Simulation summary

We ran r²SCAN with HSE06 band edges on a Gd_Nd center in PbFCl-type NdSF (at the defect's most favorable μ limit) and found that its formation energy with Fermi level in mid gap is 0.05 eV.
When Ti2Mn3Al (No. 123) is calculated with r2SCAN, the energy above hull is 46 meV/atom.
We ran r2SCAN on the 193Ir nuclear gamma resonance (NGR) spectrum of LaIrAuGa2 (No. 129) and found that its quadrupole splitting (Ir) is -1.13 mm/s, its field gradient Vzz (Ir) is -7.34 ×10²¹ V/m² and its field gradient's asymmetry (Ir) is 0.00.
We ran r²SCAN with HSE06 band edges on a Nb_Zr center in SrZr4(PO4)6 (No. 148) (on the 6c site with fractional coordinates (0, 0, 0.36)) and found that its transition level above valence band (+1/0) is 4.22 eV, its transition level below conduction band (+1/0) is 2.19 eV, its transition level above valence band (0/-1) is 5.26 eV, its transition level below conduction band (0/-1) is 1.15 eV, its transition level above valence band (-1/-2) is 6.20 eV and its transition level below conduction band (-1/-2) is 0.21 eV.
When Ba3NS (C2/c) is calculated with r²SCAN+rVV10, the energy of formation is -1.28 eV per atom.
When Sc5InGa3 (No. 193) is calculated with r2SCAN, the Curie Weiss temperature is 45 K.
When Sr6IrBi2 (No. 189) is calculated with r²SCAN+rVV10, the quadrupole coupling size (Bi) is 1.68 MHz and the highest NQR line (Bi) is 0.280 MHz.
We ran r²SCAN+rVV10 shifted to the HSE06 gap on YBiOSe2 (No. 129) and found that its direct absorption at 589 nm is 62 per μm.